Simulation summary

An O atom (bonded to 3 In; 2.65 Å from the defect) at an O vacancy (charge 0; the missing O was bonded to 2 In and 1 Ga; nearest metals In at 1.5 Å, Ga at 1.7 Å, In at 2.5 Å, Zn at 3.2 Å and In at 3.5 Å) in low-density a-InGaZnO$_4$ model with ρ = 5.53 g·cm⁻³ was studied in LAK on r2SCAN geometries (remark: such values missed their lab check; a learned potential made the glass), where its ¹⁷O quadrupole coupling C_Q (eQV_zz/h) equals 5.17 MHz.
An O atom (bonded to 1 In, 1 Ga and 1 Zn at 1.87 to 2.03 Å) in amorphous 1:2:1 indium-gallium-zinc oxide (undefected host, quenched structure no. 3) was studied in r2SCAN with semicore states (remark: such values missed their lab check; a learned potential made the glass), where its ¹⁷O quadrupole coupling C_Q (eQV_zz/h) equals 4.64 MHz.
An O atom (bonded to 1 In, 2 Ga and 1 Zn; 2.80 Å from the defect) at an O vacancy (charge +2; the missing O was bonded to 2 In and 1 Ga; nearest metals In at 2.2 Å, Ga at 2.7 Å, Zn at 2.7 Å, In at 2.7 Å and Zn at 3.0 Å) in amorphous 2:1:1 indium-gallium-zinc oxide was studied in LAK on r2SCAN geometries (remark: such values missed their lab check; a learned potential made the glass), where its ¹⁷O quadrupole coupling C_Q (eQV_zz/h) equals 2.79 MHz.
An O atom (bonded to 2 In and 1 Zn; to 2 In, 1 Ga and 1 Zn without the defect; 2.18 Å from the defect) at an O vacancy holding one H (charge +1; as H on metal; the missing O was bonded to 2 In, 1 Ga and 1 Zn; nearest metals Ga at 1.9 Å, In at 2.4 Å, In at 2.5 Å, Zn at 2.6 Å and In at 3.4 Å) in amorphous 3:1:1 indium-gallium-zinc oxide was studied in LAK on r2SCAN geometries (remark: such values missed their lab check; a learned potential made the glass), where its ¹⁷O quadrupole coupling C_Q (eQV_zz/h) equals 3.87 MHz.
Within LAK on r2SCAN geometries, an O atom (bonded to 1 In and 3 Zn at 1.96 to 2.12 Å) in amorphous InZnO_x (In/Zn = 1/3) (undefected host, quenched structure no. 1) (remark: such values missed their lab check; a learned potential made the glass) is found to have a ¹⁷O quadrupole coupling C_Q (eQV_zz/h) of 1.06 MHz.
Within HSE06 on r2SCAN geometries, an O atom (bonded to 1 In and 3 Zn at 1.96 to 2.24 Å) in amorphous In-Zn oxide (In:Zn = 1:5) (defect-free, quenched sample 1) (remark: such values missed their lab check; a learned potential made the glass) is found to have a ¹⁷O quadrupole coupling C_Q (eQV_zz/h) of -1.87 MHz.
Within LAK on r2SCAN geometries, an O atom (bonded to 1 In, 1 Ga and 2 Zn; 3.24 Å from the defect) at interstitial H (charge -1; as a hydroxyl; nearest metals Zn at 2.3 Å, Ga at 2.5 Å, Ga at 2.5 Å, Zn at 2.6 Å and Zn at 2.8 Å) in amorphous 2:1:2 indium-gallium-zinc oxide (remark: such values missed their lab check; a learned potential made the glass; metals trap two of the electrons, and in HSE06 such forms are almost never as stable as charge +1) is found to have a ¹⁷O quadrupole coupling C_Q (eQV_zz/h) of 1.45 MHz.
An O atom (bonded to 2 In and 1 Ga; 2.99 Å from the defect) at an O vacancy holding one H (charge +1; as H on metal; the missing O was bonded to 2 In and 1 Ga; nearest metals In at 1.8 Å, In at 2.0 Å, Ga at 2.8 Å, In at 3.6 Å and Ga at 3.7 Å) in amorphous In-Ga oxide (In:Ga = 1:1) was studied in HSE06 on r2SCAN geometries (remark: such values missed their lab check; a learned potential made the glass; includes a lasting rearrangement of the glass), where its ¹⁷O quadrupole coupling C_Q (eQV_zz/h) equals 4.71 MHz.
Within LAK on r2SCAN geometries, an O atom (bonded to 1 In, 1 Ga and 1 Zn; 3.58 Å from the defect) at an O vacancy (charge 0; the missing O was bonded to 2 In and 2 Zn; nearest metals In at 1.7 Å, In at 2.2 Å, Zn at 2.2 Å, Zn at 2.6 Å and In at 3.4 Å) in amorphous In-Ga-Zn oxide (In:Ga:Zn = 4:2:3) (remark: such values missed their lab check; a learned potential made the glass) is found to have a ¹⁷O quadrupole coupling C_Q (eQV_zz/h) of 4.60 MHz.
An O atom (bonded to 1 Ga and 2 Zn at 1.84 to 2.00 Å) in amorphous 3:1:2 indium-gallium-zinc oxide (undefected host, quenched structure no. 7) was studied in HSE06 on r2SCAN geometries (remark: such values missed their lab check; a learned potential made the glass), where its ¹⁷O quadrupole coupling C_Q (eQV_zz/h) equals 4.17 MHz.
Within HSE06 on r2SCAN geometries, an O atom (bonded to 1 In, 1 Ga and 1 Zn; 3.29 Å from the defect) at an O vacancy (charge 0; the missing O was bonded to 2 In, 1 Ga and 1 Zn; nearest metals Ga at 1.7 Å, In at 2.1 Å, In at 2.4 Å, Zn at 2.7 Å and Zn at 2.9 Å) in amorphous 2:1:3 indium-gallium-zinc oxide (remark: such values missed their lab check; a learned potential made the glass; it may ionize in a larger cell; the sign means little, as η is near 1) is found to have a ¹⁷O quadrupole coupling C_Q (eQV_zz/h) of -4.07 MHz.
Within DFT (r2SCAN), an O atom (bonded to 4 In at 2.10 to 2.31 Å) in amorphous In2O3 (defect-free, quenched sample 4) (remark: such values missed their lab check; a learned potential made the glass) is found to have a ¹⁷O quadrupole coupling C_Q (eQV_zz/h) of 1.09 MHz and a quadrupole asymmetry parameter η of 0.84.
Within LAK on r2SCAN geometries, an O atom (bonded to 1 In and 2 Ga; 2.95 Å from the defect) at interstitial H (charge +1; as a hydroxyl; nearest metals Zn at 2.4 Å, Zn at 2.5 Å, In at 2.6 Å, Zn at 2.7 Å and Zn at 3.0 Å) in amorphous 1:3:2 indium-gallium-zinc oxide (remark: such values missed their lab check; a learned potential made the glass) is found to have a ¹⁷O quadrupole coupling C_Q (eQV_zz/h) of 4.92 MHz.
Within HSE06 on r2SCAN geometries, an O atom (bonded to 1 In, 1 Ga and 1 Zn; 3.29 Å from the defect) at interstitial H (charge -1; as H on metal; nearest metals Ga at 1.6 Å, Zn at 1.7 Å, Ga at 2.5 Å, Ga at 3.0 Å and In at 3.0 Å) in amorphous In-Ga-Zn oxide (In:Ga:Zn = 2:3:1) (remark: such values missed their lab check; a learned potential made the glass; usually not the lowest form at this charge; includes a lasting rearrangement of the glass) is found to have a ¹⁷O quadrupole coupling C_Q (eQV_zz/h) of 5.63 MHz.
An O atom (bonded to 3 Ga; 3.14 Å from the defect) at interstitial H (charge -1; as a hydroxyl; nearest metals Ga at 2.5 Å, Ga at 2.5 Å, Ga at 2.6 Å, Ga at 2.7 Å and Ga at 2.7 Å) in non-crystalline Ga$_2$O$_3$ was studied in HSE06 on r2SCAN geometries (remark: such values missed their lab check; a learned potential made the glass; metals trap two of the electrons, and in HSE06 such forms are almost never as stable as charge +1; includes a lasting rearrangement of the glass), where its ¹⁷O quadrupole coupling C_Q (eQV_zz/h) equals 4.34 MHz.
An O atom (bonded to 4 Zn at 1.91 to 2.01 Å) in amorphous 1:1:2 indium-gallium-zinc oxide (undefected host, quenched structure no. 1) was studied in r2SCAN with semicore states (remark: such values missed their lab check; a learned potential made the glass; the sign means little, as η is near 1), where its ¹⁷O quadrupole coupling C_Q (eQV_zz/h) equals -0.60 MHz.
An O atom (bonded to 3 In and 1 Zn; 2.86 Å from the defect) at interstitial H (charge -1; as a hydroxyl; nearest metals In at 2.6 Å, In at 2.7 Å, In at 2.8 Å, In at 2.9 Å and In at 2.9 Å) in amorphous InZnO_x (In/Zn = 5/1) was studied in HSE06 on r2SCAN geometries (remark: such values missed their lab check; a learned potential made the glass; it may ionize in a larger cell; metals trap two of the electrons, and in HSE06 such forms are almost never as stable as charge +1; includes a lasting rearrangement of the glass), where its ¹⁷O quadrupole coupling C_Q (eQV_zz/h) equals 2.73 MHz.
Within HSE06 on r2SCAN geometries, an O atom (bonded to 1 Ga and 2 Zn; 2.59 Å from the defect) at interstitial H (charge -1; as H on metal; nearest metals Ga at 1.5 Å, Zn at 2.2 Å, Zn at 2.3 Å, Zn at 2.9 Å and Zn at 3.4 Å) in amorphous GaZnO_x (Ga/Zn = 1/2) (remark: such values missed their lab check; a learned potential made the glass; usually not the lowest form at this charge) is found to have a ¹⁷O quadrupole coupling C_Q (eQV_zz/h) of 4.68 MHz.
An O atom (bonded to 3 Ga; 2.81 Å from the defect) (the lower in coupling of 2 such) at interstitial H (charge +1; as a hydroxyl; nearest metals Ga at 2.5 Å, Ga at 2.5 Å, Ga at 2.7 Å, Ga at 2.8 Å and Ga at 3.1 Å) in amorphous InGaO_x (In/Ga = 1/5) was studied in HSE06 on r2SCAN geometries (remark: such values missed their lab check; a learned potential made the glass), where its ¹⁷O quadrupole coupling C_Q (eQV_zz/h) equals 6.00 MHz.
An O atom (bonded to 2 In and 2 Zn at 1.96 to 2.26 Å) in amorphous InZnO_x (In/Zn = 1/1) (undefected host, quenched structure no. 1) was studied in HSE06 on r2SCAN geometries (remark: such values missed their lab check; a learned potential made the glass; the sign means little, as η is near 1), where its ¹⁷O quadrupole coupling C_Q (eQV_zz/h) equals -1.06 MHz.
An O atom (bonded to 3 Zn at 1.87 to 1.94 Å) in amorphous 1:1:4 indium-gallium-zinc oxide (undefected host, quenched structure no. 2) was studied in HSE06 on r2SCAN geometries (remark: such values missed their lab check; a learned potential made the glass), where its ¹⁷O quadrupole coupling C_Q (eQV_zz/h) equals 4.42 MHz.